First-principles data

* diamond cubic Si (Fd-3m), Ge on Si's site next to interstitial Co, charge +1, spin 1, about C2v symmetry, nucleus: Co with 9 Si at 2.42 to 2.75 Å and 1 Ge at 2.77 Å, part of the defect and with the most spin: hybrid DFT (HSE06) (remark: transition-metal guests' couplings missed their lab check; the orbital term is left out, and may be large) principal ⁵⁹Co hyperfine value (smallest in size) -122 MHz, principal ⁵⁹Co hyperfine value (middle in size) -123 MHz, principal ⁵⁹Co hyperfine value (largest in size) -125 MHz, core-polarization part of the isotropic ⁵⁹Co hyperfine coupling -229 MHz
* monoclinic HfO2, Co(i), charge +2, spin 1/2, about Ci symmetry, nucleus: Co with 4 O at 1.87 to 1.89 Å and 2 Hf at 2.53 Å, part of the defect and with the most spin: hybrid DFT (HSE06) (remark: transition-metal guests' couplings missed their lab check; the orbital term is left out, and may be large) principal ⁵⁹Co hyperfine value (smallest in size) -17.9 MHz, principal ⁵⁹Co hyperfine value (middle in size) 101 MHz, principal ⁵⁹Co hyperfine value (largest in size) 538 MHz, core-polarization part of the isotropic ⁵⁹Co hyperfine coupling -244 MHz
* InGaZnO4 (P2/m), Co on Ga's site, Ga and Zn ordered in rows, charge +1, spin 3/2, about Cs symmetry, nucleus: Co with 5 O at 1.84 to 1.96 Å, part of the defect and with the most spin: hybrid DFT (HSE06) (remark: transition-metal guests' couplings missed their lab check; the ground state is unsure; the orbital term is left out, and may be large) principal ⁵⁹Co hyperfine value (smallest in size) 14.9 MHz, principal ⁵⁹Co hyperfine value (middle in size) -159 MHz, principal ⁵⁹Co hyperfine value (largest in size) -274 MHz, core-polarization part of the isotropic ⁵⁹Co hyperfine coupling -213 MHz
* wurtzite ZnO (P63mc), Co on Zn's site, charge +1, spin 2, about Cs symmetry, nucleus: Co with 4 O at 1.86 to 1.89 Å, part of the defect and with the most spin: hybrid DFT (HSE06) (remark: transition-metal guests' couplings missed their lab check; the orbital term is left out, and may be large) principal ⁵⁹Co hyperfine value (smallest in size) -67.4 MHz, principal ⁵⁹Co hyperfine value (middle in size) -204 MHz, principal ⁵⁹Co hyperfine value (largest in size) -206 MHz, core-polarization part of the isotropic ⁵⁹Co hyperfine coupling -198 MHz